- wurtzite AlN [P63mc], Ca on Al's site next to Ga on Al's site, charge 0, spin 1/2, about C1 symmetry, nucleus: N with 2 Al at 1.90 to 1.93 Å, 1 Ga at 1.95 Å and 1 Ca at 2.22 Å, with the most spin: HSE06 p-orbital spin population in the atom's PAW sphere 0.501 electrons
- monoclinic zirconia, complex formed by an oxygen vacancy and strontium substituting for zirconium (V_O–Sr_Zr), charge +1, spin 1/2, on the O site with 3 Zr at a mean 2.09 Å, about C1 symmetry, nucleus: O with 3 Zr at 2.17 to 2.34 Å and 1 O at 2.24 Å, with the most spin: HSE06 (remark: this charge is never the stable one) p-orbital spin population in the atom's PAW sphere 0.610 electrons
- alpha-quartz silica, complex formed by copper at an interstitial site and magnesium substituting for silicon (Cu_i–Mg_Si), charge +2, spin 3/2, about C1 symmetry, nucleus: O with 1 Si at 1.63 Å, 1 Cu at 1.85 Å and 1 Mg at 1.92 Å, 3.13 Å from the atom with the most spin: HSE06 p-orbital spin population in the atom's PAW sphere 0.070 electrons
- α-alumina, complex formed by calcium substituting for aluminum and carbon substituting for oxygen (Ca_Al–C_O), charge -1, spin 1, about C1 symmetry, nucleus: O with 4 Al at 1.85 to 2.01 Å, 2.63 Å from the atom with the most spin: HSE06 p-orbital spin population in the atom's PAW sphere 0.036 electrons